DFT results

1. tetragonal WRuN (space group P4/nmm), +1.2% uniaxial strain along [100]: r2SCAN meta-GGA density of states within about 0.2 eV of the Fermi level 0.678 states/eV per atom, energy relative to the unstrained cell 2.568 meV/atom, uniaxial stress, positive in tension 5.810 GPa